First-principles data

cubic diamond (C), (Ge$_{C}$–Mg$_{C}$) defect complex, charge +1, spin 1/2, about Cs symmetry, nucleus: C with 3 C at 1.47 to 1.60 Å and 1 Mg at 1.86 Å, with the most spin by r2SCAN on HSE06 geometries (remark: in a test radical the isotropic part was over 25% off the all-electron value) → carbon-13 contact hyperfine coupling 70.3 MHz, dipolar part of the ¹³C hyperfine interaction, (A∥ − A$_{iso}$)/2 37.0 MHz
3C-SiC in F-43m, Ga on Si's site, 3C polytype, charge 0, spin 1/2, about C3v symmetry, nucleus: C with 4 Si at 1.88 to 1.89 Å, 6.31 Å from the atom with the most spin, mean of 3 alike by DD-PBE0 on HSE06 geometries → carbon-13 contact hyperfine coupling 1.85 MHz, dipolar part of the ¹³C hyperfine interaction, (A∥ − A$_{iso}$)/2 1.79 MHz, Voronoi spin population of the atom 0.016 electrons